Calculated properties

Formula, System, Functional, Remark, Result
aqueous-phase conversion of [WO₂(HPO₄)(OH)(H₂O)₂]⁻ to [WO₂(H₂PO₄)₂(OH)(H₂O)]⁻ by H₃PO₄ with release of H₂O, "ligand, in any protonation state: phosphate", ωB97M-V/SMD//B3LYP-D4 with 12 explicit outer waters, "not checked against measurements, and ωB97M-V/SMD's mean absolute error on binding constants is 2.5 log units", log10 of the equilibrium constant at 25 °C -1.2; standard Gibbs energy of reaction at 25 °C 6.7 kJ/mol
solution equilibrium [WO₄]^2- + C₆H₆O₃ <=> [WO₃(C₆H₅O₃)(OH)]^2- with water as the solvent, "ligand, in any protonation state: maltolate", ωB97M-V/SMD//B3LYP-D4 with 12 explicit outer waters, "not checked against measurements, and ωB97M-V/SMD's mean absolute error on binding constants is 2.5 log units", log10 of the equilibrium constant at 25 °C 1.9; standard Gibbs energy of reaction at 25 °C -11.1 kJ/mol
aqueous-phase conversion of [WO₂(C₂H₄NO₂)(OH)₂]⁻ to [WO₃(C₂H₄NO₂)(C₂H₅NO₂)]⁻ by C₂H₅NO₂ with release of H₂O, "ligand, in any protonation state: glycinate", DLPNO-CCSD(T)/CBS//B3LYP-D4 plus ωB97M-V/SMD solvation with no outer waters, "not checked against measurements, and ωB97M-V/SMD's mean absolute error on binding constants is 9.3 log units", log10 of the equilibrium constant at 25 °C -0.2
solution equilibrium [Ge(OH)₆]^2- + C₂H₅NO₂ <=> [Ge(C₂H₃NO₂)(OH)₄]^2- + 2 H₂O with water as the solvent, "ligand, in any protonation state: acetohydroxamate", ωB97M-V/C-PCM//B3LYP-D4 with no outer waters, "not checked against measurements, and ωB97M-V/SMD's mean absolute error on binding constants is 9.3 log units", log10 of the equilibrium constant at 25 °C 10.6
reaction [TiO(H₂O)₅]²⁺ + C₂H₈O₇P₂ ⇌ [Ti(C₂H₈O₇P₂)(OH)₂(H₂O)₂]²⁺ + 2 H₂O in aqueous solution, "ligand, in any protonation state: 1-hydroxyethane-1,1-diphosphonate", PBE0-D3(BJ)/SMD//B3LYP-D4 with 12 explicit outer waters, "not checked against measurements, and ωB97M-V/SMD's mean absolute error on binding constants is 2.5 log units; a species often fell apart among outer waters", log10 of the equilibrium constant at 25 °C 6.8
solution equilibrium [WO₂(C₃H₂O₄)(OH)₂]^2- + C₃H₄O₄ <=> [WO₂(C₃H₂O₄)₂]^2- + 2 H₂O with water as the solvent, "ligand, in any protonation state: malonate", ωB97M-V/SMD//B3LYP-D4 with no outer waters, "not checked against measurements, and ωB97M-V/SMD's mean absolute error on binding constants is 9.3 log units", log10 of the equilibrium constant at 25 °C 6.1; standard Gibbs energy of reaction at 25 °C -34.8 kJ/mol
substitution step from [MoO(OH)₃(H₂O)] + C₆H₆O₂ to [MoO(C₆H₄O₂)(OH)(H₂O)₂] + H₂O in water, "ligand, in any protonation state: catecholate", r2SCAN-D4/SMD//B3LYP-D4 with 12 explicit outer waters, "not checked against measurements, and ωB97M-V/SMD's mean absolute error on binding constants is 2.5 log units", log10 of the equilibrium constant at 25 °C 3.5